Computed values

Calculations on a stack of SiO2 on the polar faces of 4H-SiC (interface 1, the Si face, (0001), of 4H-SiC against SiO2) with TASK (remark: one small model of the interface; the same calculation in HSE06 missed its lab check) yield a valence band offset (VBM of 4H-SiC less that of amorphous SiO2) of 2.03 eV and a conduction band offset (CBM of amorphous SiO2 less that of 4H-SiC) of 3.51 eV.
With rev-vdW-DF2, we obtain for the MoSe2/In2S3 heterobilayer with polar α-In2Se3-type In2S3 (MoSe2 (2×2) rotated 30° on the six-coordinate face of the polar monolayer (√3×√3), the latter strained to match and polarized away from the interface) (remark: not checked against measurements; rough, as the gap is nearly or fully closed) an E_VBM(MoSe2) − E_VBM(polar layer) of 1.309 eV, a vacuum-aligned VBM of MoSe2 (vacuum taken below the polar layer) of -4.353 eV and a MoSe2 CBM referenced to the vacuum level on the polar-layer side of -2.825 eV.